First-principles data

When rhombohedral Rb3RhF6 (R-3) is calculated with PBEsol, the one-third of the trace of the high-frequency dielectric tensor is 2.369, the directionally averaged long-wavelength refractive index is 1.539 and the linear birefringence (e-ray index minus o-ray index) is 0.007.